1. thermal atomic layer deposition of iridium from [Ir(C2H4)2(acac)] and H2O2 on the Ir(111) surface, doses: 10 Pa for 2 s then 100 Pa for 10 s, with 5 s purges, acac: acetylacetonate: a mean-field microkinetic model on optB88-vdW//rev-vdW-DF2 (worse than guessing on published processes) (remark: this model missed its lab check; the model has no sink for the precursor's carbon, so any that stays limits growth; unlimited, CVD-like growth from an endless supply of gas, with solid C favoured; the outcome rests on a by-product's vapour pressure, which is very unsure) net GPC (Ir, 400 °C) 2.6 atoms/nm²